Compound & Symmetry & Case & Functional & Remark & Result & expt. \\
\hline
Pd$_{2}$CuIn & P-6m2 & - & PET-MAD-S 1.6 (machine-learned potential) & - & elastic constant C11 99.84 GPa; elastic constant C12 125.5 GPa; elastic constant C13 107.3 GPa; elastic constant C33 175.1 GPa; elastic constant C44 57.16 GPa & - \\
RbKO & P4/nmm & - & PBEsol & doubtful: the cell is unstable against strain in DFT & elastic constant C11 33.56 GPa; elastic constant C12 7.57 GPa; elastic constant C13 16.67 GPa; elastic constant C33 51.72 GPa; elastic constant C44 -35.93 GPa & - \\
rocksalt VN & Fm-3m & - & PBEsol & doubtful & elastic constant C11 693.1 GPa & VN (cubic, Fm-3m): C11 537 GPa (epitaxial single-crystal film on MgO(001), 2.6 um thick, SAW velocity directional variation) \\
ScHf$_{2}$TaO$_{8}$ & I-4 & - & MACE-MPA-0 (machine-learned potential) & - & elastic constant C11 372.7 GPa; elastic constant C12 132.2 GPa; elastic constant C13 76.46 GPa; elastic constant C33 286.2 GPa; elastic constant C44 7.76 GPa & - \\
MgHfO3 & P4mm & - & MACE-MPA-0+D3(BJ) (machine-learned potential) & doubtful: the cell is unstable against strain in DFT & elastic constant C11 222.1 GPa; elastic constant C12 39.64 GPa; elastic constant C13 83.79 GPa; elastic constant C33 77.89 GPa; elastic constant C44 -14.76 GPa & - \\
In$_{2}$SSe$_{2}$ & P-6m2 & - & MACE-MPA-0 (machine-learned potential) & - & elastic constant C11 83.42 GPa; elastic constant C12 65.42 GPa; elastic constant C13 25.37 GPa; elastic constant C33 125.9 GPa; elastic constant C44 -249.4 GPa & - \\
HfSiO$_{4}$ & I-4 & lattice parameters set to GeSiO$_{4}$ values & SevenNet-0 (machine-learned potential) & - & elastic constant C11 32.84 GPa; elastic constant C12 4.89 GPa; elastic constant C13 14.08 GPa; elastic constant C33 19.51 GPa; elastic constant C44 -7.18 GPa & - \\
Ti & Im-3m & - & PBE & doubtful: the cell is unstable against strain in DFT & elastic constant C11 94.60 GPa; elastic constant C12 114.3 GPa; elastic constant C44 40.91 GPa & - \\
face-centered tetragonal In & - & - & PET-OMat-S (machine-learned potential) & - & elastic constant C11 55.72 GPa; elastic constant C12 17.97 GPa; elastic constant C13 31.09 GPa; elastic constant C33 48.54 GPa; elastic constant C44 22.05 GPa & C11 44.5 GPa (single crystal, 293 K), C12 40.06 GPa (tetragonal, single crystal, 300 K, adiabatic), C13 40.5 GPa (single crystal, 293 K), C33 44.4 GPa (single crystal, 293 K), C44 6.6 GPa (tetragonal) \\
Cu$_{5}$Sn$_{3}$ & P-6m2 & - & SevenNet-l3i5 (machine-learned potential) & - & elastic constant C11 132.2 GPa; elastic constant C12 113.7 GPa; elastic constant C13 66.31 GPa; elastic constant C33 129.9 GPa; elastic constant C44 0.07 GPa & - \\
body-centered cubic Ru & - & - & GFN1-xTB (tight binding) & doubtful: the cell is unstable against strain in DFT & elastic constant C11 -224.9 GPa; elastic constant C12 373.7 GPa; elastic constant C44 9.67 GPa & - \\
YHF & F-43m & - & SevenNet-0 (machine-learned potential) & - & elastic constant C11 62.30 GPa; elastic constant C12 74.07 GPa; elastic constant C44 -0.88 GPa & - \\
MnCoPt6 & R-3m & - & MACE-MPA-0 (machine-learned potential) & - & elastic constant C11 275.1 GPa; elastic constant C12 213.0 GPa; elastic constant C13 155.5 GPa; elastic constant C33 343.4 GPa; elastic constant C44 -1.57 GPa & - \\
Cu$_{2}$CdMnCl$_{6}$ & R3 & - & MACE-MPA-0 (machine-learned potential) & doubtful: it relaxed to a cell whose proportions differ from the given one's by over 8% & elastic constant C11 47.76 GPa; elastic constant C12 21.06 GPa; elastic constant C13 0.09 GPa; elastic constant C33 4.00 GPa; elastic constant C44 0.21 GPa & - \\
ordered RbBr$_{0.5}$I$_{0.5}$ & P4/mmm & lattice parameters set to Cs$_{2}$BrI values & PBE & - & elastic constant C11 20.87 GPa; elastic constant C12 -1.11 GPa; elastic constant C13 -0.83 GPa; elastic constant C33 20.57 GPa; elastic constant C44 -2.01 GPa & - \\
WTaCSi & R3m & - & PET-OMAD-S (machine-learned potential) & - & elastic constant C11 206.2 GPa; elastic constant C12 164.4 GPa; elastic constant C13 227.3 GPa; elastic constant C33 356.5 GPa; elastic constant C44 -46.09 GPa & - \\
TiGe & F-43m & - & PBE & doubtful: the cell is unstable against strain in DFT & elastic constant C11 52.62 GPa; elastic constant C12 64.48 GPa; elastic constant C44 -10.35 GPa & - \\
AgPd$_{2}$Sn & F-43m & - & PET-OMAD-S (machine-learned potential) & - & elastic constant C11 132.9 GPa; elastic constant C12 147.3 GPa; elastic constant C44 68.13 GPa & - \\
CuCoNi$_{2}$ & F-43m & - & PET-OMat-S (machine-learned potential) & doubtful: the cell is unstable against strain in DFT & elastic constant C11 169.2 GPa; elastic constant C12 192.0 GPa; elastic constant C44 137.2 GPa & - \\
PbCdS$_{2}$ & R-3m & lattice parameters set to PbCdSe$_{2}$ values & PBE & - & elastic constant C11 52.73 GPa; elastic constant C12 32.17 GPa; elastic constant C13 18.98 GPa; elastic constant C33 65.90 GPa; elastic constant C44 8.52 GPa & - \\
SnZnO$_{2}$ & R3m & - & MACE-MPA-0 (machine-learned potential) & - & elastic constant C11 125.4 GPa; elastic constant C12 74.22 GPa; elastic constant C13 7.05 GPa; elastic constant C33 14.41 GPa; elastic constant C44 -13.34 GPa & - \\
TiO$_{2}$ & P4$_{2}$/nmc & - & PET-OMat-S+D3(BJ) (machine-learned potential) & doubtful: the cell is unstable against strain in DFT & elastic constant C11 282.7 GPa; elastic constant C12 309.6 GPa; elastic constant C13 68.23 GPa; elastic constant C33 175.8 GPa; elastic constant C44 -129.2 GPa & - \\
TiMoN$_{2}$ & P4/mmm & - & SevenNet-l3i5 (machine-learned potential) & - & elastic constant C11 290.0 GPa; elastic constant C12 290.8 GPa; elastic constant C13 158.5 GPa; elastic constant C33 562.8 GPa; elastic constant C44 12.91 GPa & - \\
TaCo$_{2}$Al & P4/mmm & - & EAM (force field) & doubtful: it relaxed to a cell whose proportions differ from the given one's by over 8% & elastic constant C11 200.4 GPa; elastic constant C12 23.79 GPa; elastic constant C13 115.5 GPa; elastic constant C33 231.3 GPa; elastic constant C44 57.50 GPa & - \\